First-principles data

hexagonal Y$_{3}$AuAl$_{3}$Si$_{2}$ (P$\bar{6}$2m) by r2SCAN+SOC => theoretical VBM–CBM gap 0.00 eV
trigonal Ge$_{5}$Si$_{2}$C (P3m1), -0.75% strain applied along the [11$\bar{2}$0] axis by r2SCAN => cell parameter a 3.789 Å, c 12.44 Å, mass density 4.655 g/cm3, mean nearest-neighbor separation 2.226 Å, shortest Ge nearest-neighbour distance 2.255 Å, maximum first-shell Ge–neighbour separation r$_{max}$ 2.461 Å
cubic ordered Hg$_{0.25}$Mg$_{0.75}$Se (P$\bar{4}$3m) by r2SCAN-L => volume per atom 27.0 Å³/atom
monoclinic MnF$_{2}$Cl$_{2}$ (P2/c), 4.5 GPa by r2SCAN => magnetic moment per atom 0.60 Bohr magnetons per atom
Ti2Si (Immm) by r2SCAN => formation enthalpy -0.52 eV atom⁻¹
tetragonal Tl$_{2}$HgSiSe$_{4}$ (I$\bar{4}$2m) by HSE06 => volume per atom 28.1 Å³/atom
EuSb₂O₄I (P4/mmm) by LDA+U => theoretical VBM–CBM gap 0.62 eV
hexagonal ordered ZrZnGa$_{0.5}$Al$_{0.5}$ (P$\bar{6}$m2) by HSE06 => theoretical VBM–CBM gap 0.00 eV
orthorhombic SrYPt$_{2}$ (Amm2), keeping the CaYPt$_{2}$ lattice by PBEsol => theoretical VBM–CBM gap 0.00 eV
Mg2AsH (R-3m) by vdW-DF => VRH shear modulus G 22.30 GPa, Hill-averaged Young's modulus 56.56 GPa, elastic stiffness coefficient c$_{11}$ 86.09 GPa, elastic stiffness coefficient c$_{12}$ 18.45 GPa, elastic stiffness coefficient c$_{13}$ 19.16 GPa
orthorhombic InBiO$_{4}$ (Cmmm), +1.5% (001) biaxial strain by vdW-DF3-opt1 (remark: without LO-TO splitting) => maximum zone-center phonon frequency (no LO-TO splitting) 625 cm^-1
triclinic AuO$_{2}$F$_{6}$ (P$\bar{1}$), 4 GPa by rVV10 => lowest zone-centre optic mode frequency (negative when imaginary) 126.1 cm^-1
tetragonal BaMgGa$_{3}$ (I$\bar{4}$m2) by MACE-MPA-0 (machine-learned potential) => lowest zone-centre optic mode frequency (negative when imaginary) 63.43 cm^-1
TaVSn2 (I4mm), at 1 GPa by PBEsol => volume per atom 20.2 Å³/atom
trigonal Al$_{3}$BP$_{3}$Sb (P3m1) by MACE-MPA-0 (machine-learned potential) => lowest zone-centre optic mode frequency (negative when imaginary) 62.32 cm^-1
monoclinic Ca$_{2}$MgTeS$_{2}$ (C2/c) by PBEsol (remark: doubtful: the cell and its end members may not have kept one structure) => E$_{mix}$ (ref. Ca$_{2}$MgS$_{3}$ and Ca$_{2}$MgTe$_{3}$, both Immm) 54.54 meV per atom